Simulation summary

Compound & Symmetry & System & Functional & Magnetization M [μB per atom] \\
\hline
GdAgPb & P6$_3$/mmc & constrained to the GdCuPb lattice & DFT (PBEsol) & 2.36 \\
Fe$_3$CoPd$_3$Ni$_5$ & Pmm2 & - & optB86b-vdW & 1.20 \\